Calculated properties

## BaTe4U (1 0 0) surface in C2/m, t_film = 18.4 Å
GGA-PBEsol results
net magnetic moment: 0.37 μB/atom